DFT-HSE06 predicts that a sheet of TaMn2S6 (remark: doubtful: this k-mesh is coarse for a metal) has a vacuum work function of 5.09 eV.
DFT-PBEsol gives the (010) surface of PuCoC2 in Amm2 (6.7 Å film) (remark: doubtful) a vacuum work function of 3.99 eV.
AM05 predicts that the (100) surface plane of TiNb7 in I4/mmm (9.2 Å film) has a vacuum work function of 4.11 eV.
DFT-PBEsol gives the (11-20) surface of V3Ru4Zn in R-3m (6.3 Å film) a vacuum work function of 4.87 eV.